First-principles data

Calculations on an ultrathin sheet of hexagonal tungsten disulfide (#194) (1 layer) with PBE+D3(BJ) yield a cleavage energy of 0.55 J/m².
Calculations on a sheet of CaAsTe3 (R-3) (2 layers) with DFT-LDA yield an electron affinity of 5.08 eV.
Calculations on the orthorhombic titanium orthosilicate(100) surface (#65) (9.4 Å film) with DFT (PBE) yield an electron affinity of 6.76 eV.
Calculations on the rhombohedral Al2 As1 P1(11-20) surface (#160) (7.9 Å film) with PBE+D3(BJ) yield an ionization potential of 5.68 eV.
Calculations on a neutral P vacancy in trigonal Al3 As2 P1 (#156) (under +1.2% of biaxial strain in the (0001) plane ({111} on the underlying cubic axes), 24-atom cell) with DFT (PBEsol) (remark: doubtful: the moment doesn't fit the electron count, so bands are partly filled on this k-mesh) yield a net spin moment of the cell of 0.778 μB and a largest spin moment on one atom of 0.049 μB.
Calculations on monoclinic Se4 Sn1 V1 (#10) with PBE+D3(BJ) yield a volume of 22.4 Å³ per atom.
Calculations on cubic Cl6 Cs1 Rb1 Zr1 (#216) with r2SCAN meta-GGA yield a density of 3.111 g/cm³, a mean distance to the nearest neighbour of 2.741 Å, a lattice constant a of 10.37 Å, a mean distance from Rb to its 12 nearest neighbours of 3.668 Å and a mean distance from Cs to its 12 nearest neighbours of 3.668 Å.
Calculations on a neutral C vacancy in rhombohedral C2 Ta1 Zr1 (#166) (28-atom cell, from the pure elements) with DFT (PBEsol) yield a formation energy of 0.75 eV.
With DFT (PBE), we obtain for C substituting for B (site 2 of 3) in MoB2 (P63/mmc) (12.5% C) a density of states within about 0.4 eV of the Fermi level of 0.417 states/eV per atom.
Calculations on Sn at the Ga position (next to 4 P) in trigonal As1 Ga3 P2 (#156) (1 in 12) with DFT (PBE) (remark: doubtful) yield a substitution energy of 1.41 eV.
With vdW-DF-cx, we obtain for Al at the Ge position in β-germanium nitride (#176) (1 in 12) (remark: doubtful: it includes the strain energy of another functional's geometry) a substitution energy of -1.60 eV.
With DFT (PBE), we obtain for a thin (110)-oriented layer of lithium iodide (about 11 Å thick, with Cl for the outermost I) a mean distance to the nearest neighbour of 2.667 Å, a height between the outermost atoms of 7.960 Å and a distance from a replaced site to the nearest atom of the rest of the film of 2.491 Å.